Computed values

[DFT (PBE)] GaN: computed widest gap near the Fermi level = 1.711 eV, computed gap between filled and empty levels = 1.711 eV; vs experimental value: band gap = 3.4 eV (hexagonal)
[DFT (PBE)] (110) ScPdZnAl surface (space group #216), 11.3 Å thick layer: mean distance to the nearest neighbour = 2.678 Å, distance between the film's outermost nuclei = 9.838 Å, shortest distance between two atoms = 2.614 Å
[PW91] (0001) hexagonal Rb3Sb surface (space group #194), 16.7 Å thick layer (remark: doubtful: it includes the strain energy of another functional's geometry): surface energy = 0.22 J/m2
[DFT (PBEsol)] Sc2YGaN4 (space group #47): lattice constant a = 3.177 Å, lattice constant b = 4.638 Å, lattice constant c = 6.298 Å, density = 5.451 g/cm³, mean distance to the nearest neighbour = 2.202 Å, mean distance from Ga to its 6 nearest neighbours = 2.204 Å
[PET-OMat-S (machine-learned potential)] CoNiGeSi (space group #26): shear modulus (Hill average) = 69.47 GPa, Young's modulus (Hill average) = 182.2 GPa
[DFT (PBEsol)] alpha-Zr (space group #194), neutral Zr_{i}, supercell size: 36 atoms: density of states within about 0.4 eV of the Fermi level = 1.093 states/eV per atom
[DFT (r2SCAN)] InN, Si_{N}, site fraction 1/18: computed gap between filled and empty levels = 0.000 eV
[PBE+D3(BJ)] TeSeO6 (space group #5): volume = 13.1 Å³/atom
[PBE+D3(BJ)] ZrMo2S6 (space group #8), two-dimensional (2D) nanosheet, 1 monolayer: mean distance to the nearest neighbour = 2.427 Å, height between the outermost atoms = 3.094 Å, lattice constant a = 5.723 Å
[DFT-LDA] Ba2TaSnO6 (space group #123), Sb_{Sn}, site fraction 1/4 (remark: doubtful: it includes the strain energy of another functional's geometry): substitution energy = 1.38 eV
[PET-MAD-S 1.6 (machine-learned potential)] rutile GeO2 (space group P42/mnm), (101) surface, 4.8 Å film: surface energy = 1.11 J/m2
[rev-vdW-DF2] 3R-WS2 (space group #160), two-dimensional (2D) nanosheet, 2-layer (remark: doubtful): electron affinity = 4.07 eV